DFT (PBEsol) run on CaSnSe2 [P4/mmm] finished: shear modulus (Hill average) = 28.89 GPa, Young's modulus (Hill average) = 73.52 GPa, highest zone-centre vibration of the computed cell = 183.8 cm⁻¹, Poisson's ratio (Hill average) = 0.272, longitudinal speed of sound in a polycrystal = 4.272 km/s, transverse speed of sound in a polycrystal = 2.389 km/s
DFT (r2SCAN) run on AuAg4Sn [C2/m] finished: lowest optical phonon at the zone centre (negative if imaginary) = 51.58 cm⁻¹
hybrid DFT (HSE06) run on Al4InSb5 [I-4, No. 82] finished: calculated band gap = 1.74 eV
DFT (r2SCAN) run on ScCo3B [Pm-3m] finished: lowest optical phonon at the zone centre (negative if imaginary) = 130.0 cm⁻¹
OFR2 run on AlInNi2Pt2Ti2 [P-4m2, No. 115] finished: density of states within about 0.2 eV of the Fermi level = 0.782 states/eV per atom
HSE06+D3(BJ) run on Ti3S3Se2Te [R3], at 1 GPa finished: calculated band gap = 0.00 eV
B1WC run on LiSiNO [R3m, No. 160] finished: calculated smallest direct gap = 6.093 eV
DFT (PBEsol) run on Be4Na4AsP3 [I4mm, No. 107] finished: bulk modulus = 51 GPa